Computed values

Task: estimate the r²SCAN result for ThMnB$_{4}$ (space group Pbam).
Answer: bulk modulus 176 GPa

Q: What does r2SCAN+U give for PdCrF$_{6}$ (space group P$\bar{1}$)?
A: The bulk modulus is 50 GPa.

Task: estimate the r²SCAN result for Cu$_{2}$Si$_{3}$B$_{2}$S$_{10}$ (space group C222).
Answer: bulk modulus 66 GPa

Q: What does r²SCAN give for Li3PbBi3Te7 (space group R3)?
A: The bulk modulus is 26 GPa.

Task: estimate the r²SCAN result for Nb$_{10}$C$_{7}$ (space group C2/m).
Answer: bulk modulus 236 GPa

Q: What does r2SCAN+rVV10 give for Li2InBi (space group Fm-3m)?
A: The bulk modulus is 35 GPa.

Task: estimate the r²SCAN result for Sc$_{2}$CSb (space group R$\bar{3}$m).
Answer: bulk modulus 105 GPa

Q: What does r²SCAN give for Fe7Ni3 (space group C2/m)?
A: The bulk modulus is 186 GPa.